Simulation summary

crystal & space group & system & functional & remark & result \\
\hline
monoclinic HfO$_{2}$ & - & interstitial ruthenium (Ru$_{\mathrm{i}}$), charge +2, spin 1, about Ci symmetry, nucleus: Ru with 4 O at 2.00 Å and 2 Hf at 2.56 to 2.57 Å, part of the defect and with the most spin & r2SCAN on HSE06 geometries & the ground state is unsure & atomic spin population (Voronoi partitioning) 1.592 electrons \\
gas-phase reaction SeMe(SiMe3) → SeMe + SiMe3 & - & - & a collision-limit estimate on ωB97M-V//PBE0-D3(BJ) & not checked against measurements & log10 of an upper bound on the high-pressure rate constant in s⁻¹ at 200 °C -18.3; log10 of an upper bound on the high-pressure rate constant in s⁻¹ at 300 °C -11.9; log10 of an upper bound on the high-pressure rate constant in s⁻¹ at 400 °C -7.4 \\
the Pt vacancy on Pt-terminated I4/mmm Pt2Si(101) & - & ideal cut, lowest-energy termination & r²SCAN & this method missed its lab check on pure metals' adatoms; this ideal face wouldn't be stable in equilibrium & E$_{m}$ (∥ [010]) 1.09 eV; migration energy E$_{m}$ for motion across [010] 1.29 eV \\
the gas-phase dissociative ionization e⁻ + SbFCl → SbCl + F⁺ + 2 e⁻ & - & - & PBE0-D3(BJ)//ωB97X-D3(BJ) & not checked against measurements & 0 K thermochemical limit for the reaction 21.68 eV \\
freestanding Hf$_{0.5}$Zr$_{0.5}$O$_{2}$ membrane with (111) faces and 6 cation layers, derived from the polar oIII polymorph (Pca2_1) & - & polar axis c, Hf and Zr in alternate planes, with 1 × (OH⁻ added on the positive face and H⁺ added on the negative face) per 45 Å² cell & r2SCAN+rVV10 & the same calculation in HSE06 missed its lab check; sensitive to the arrangement of H; the k-mesh can miss a band edge & ionization energy from the bulk VBM at the positive polar surface 7.03 eV; depth of the bulk valence band maximum below the vacuum level of the negative polar face 6.39 eV \\
amorphous indium-gallium oxide (1:1 In:Ga) & - & In atom (with a share of the trapped electrons; neighbours O at 2.14, 2.16 and 2.17 Å; nearest metal Ga at 2.67 Å; 3.5 Å from the defect) at interstitial H (charge -1; as a hydroxyl; nearest metals Ga at 2.4 Å, Ga at 2.5 Å, In at 2.7 Å, In at 2.7 Å and Ga at 2.7 Å) & HSE06 ΔSCF on r2SCAN geometries & not checked against measurements; a learned potential made the glass; metals trap two of the electrons, and in HSE06 such forms are almost never as stable as charge +1; includes a lasting rearrangement of the glass; without the cell's charged background, about 0.2 eV higher per unit of positive charge & In 3d core-level binding energy shift relative to the In average in the defect-free film -0.56 eV \\
CH$_{3}$OH(ads) on F-precovered Ir(111) with an F areal density of 11.6 × 10^14 cm⁻² & - & 1.03 nm² cell & rev-vdW-DF2 & - & closest O(ads)–Ir(surf) contact 2.08 angstrom; intramolecular C–H bond length of the adsorbed species 1.10 angstrom; intramolecular C–O bond length of the adsorbed species 1.45 angstrom; intramolecular O–H bond length of the adsorbed species 1.01 angstrom \\
substitutional fluorine impurity (F_O) in amorphous InGaZnO$_{4}$ & - & at an O site originally bonded to Ga at 1.90 Å, Zn at 2.13 Å, In at 2.18 Å, In at 2.25 Å, Fermi level at the conduction band minimum, against ½F2 and ½O2 & r²SCAN & a learned potential made the glass; not checked against measurements; one site in one model & defect formation energy E^f[X^q] for q = +1 -0.98 eV \\
CoSi & P2$_{1}$3 & freestanding 0.66-nm-thick (100)-oriented thin film, 12 atomic layers, both faces Co/Si-terminated and cut 0.87 Å above the next Co/Si layer, with 5.2 H atoms/nm² adsorbed in an ordered layer on the top face & r²SCAN & magnetic here, unlike the bulk, perhaps spuriously & largest atomic moment, m$_{max}$ 1.12 Bohr magnetons; min. on-site moment μ$_{min}$ (negative if antiparallel to μ$_{max}$) -0.04 Bohr magnetons; net magnetic moment per 13-atom cell (sum of atomic moments) 3.58 Bohr magnetons \\
AlN & P6$_{3}$mc & Y substituting for Al at the I1 intrinsic stacking fault on (0001), charge 0 & r²SCAN & - & Bader charge of Y at the site nearest the fault plane 1.96 e; nearest-neighbour distance of Y at the site closest to the fault plane 2.158 angstrom; Bader charge of Y far from the fault 1.97 e; nearest-neighbor distance of Y far from the fault 2.158 angstrom; defect relaxation volume away from the fault, in the bulk-like region 12.8 Å³ \\
the reaction Ru(tmm)(CO)3* → Ru(tmm)(CO)2* + CO* on Ru(0001) precovered with 10.1 O per nm² & - & 1.59 nm² cell, tmm: trimethylenemethane & rev-vdW-DF2 & this method missed its lab check on clean surfaces' barriers; the clean surface's value is doubtful & transition-state destabilization relative to the clean surface, both energies referenced to the gas (positive = less stable) 1.94 eV \\
TiB2 & P6/mmm & Cu migration by the vacancy mechanism, on Ti's site, paired with a vacancy of Ti, rich limits set by the pure elements or spontaneous vacancies, ignoring other compounds & optB86b-vdW on r2SCAN geometries & the same calculation in r2SCAN missed its lab check; may not be converged with the cell's size; an upper bound; diffusion in real samples may be far faster & activation energy for diffusion including vacancy formation in the titanium-rich limit 10.08 eV; activation energy for diffusion including vacancy formation in the boron-rich limit 6.79 eV \\
bare TiN(100) & - & MoF6 adsorbed on a full inhibitor layer of butylphosphonic acid (bound by BuPO3H2 → PC4H10O3* + ½ H2; 5.6 per nm²), less one molecule per cell,, 1.78 nm² cell, gas at 10 Pa & transition-state theory on r2SCAN+rVV10 & not checked against measurements; it binds more strongly between the inhibitors; the adsorbed precursor is ionized, so this holds only at about one per cell; with estimated vibrations & common logarithm of the fraction of sites occupied by the intact molecule at equilibrium at 400 °C, disregarding reactions -0.2 \\
single Na atom on free-standing monolayer 1H-WSe$_{2}$ with a V_WSe6 vacancy complex (one W and its six Se neighbours missing) & - & - & HSE06+rVV10 on r2SCAN+rVV10 geometries & the same calculation in r2SCAN+rVV10 missed its lab check; the empty opening is metastable & adsorption energy at the most stable site, relative to the isolated atom (positive = bound) 3.12 eV; saddle-point energy for passing through, measured from the free-atom limit -2.91 eV; energy at the most stable site relative to an adatom on the pristine sheet -2.39 eV; energy difference between the penetration transition state and an adatom on the pristine sheet, positive if the transition state is higher -2.18 eV \\
zinc-blende GaAs & F-43m & vacancy of As next to interstitial H, charge -1, spin 1/2, about C1 symmetry, nucleus: Ga with 3 As at 2.49 to 2.67 Å, 1 Ga at 2.73 Å and 1 H at 2.77 Å, 3.62 Å from the atom with the most spin & DD-PBE0 on HSE06 geometries & this charge is never the stable one; rough, as it's sensitive to the k-mesh; the isotropic part lacks core polarization & ⁶⁹Ga isotropic hyperfine coupling 352 MHz; dipolar hyperfine coupling T(⁶⁹Ga) (A∥ = A$_{iso}$ + 2T) 5.05 MHz \\
interstitial Rh in amorphous Cu$_{50}$Zr$_{50}$ & - & relaxed from the largest voids, mean over sites & PBEsol on r2SCAN geometries & the same calculation in r2SCAN missed its lab check; a learned potential made the glass; other atoms move most in some hops; single hops understate the barrier to diffusion & E$_{m}$ of the easiest single hop 0.80 eV \\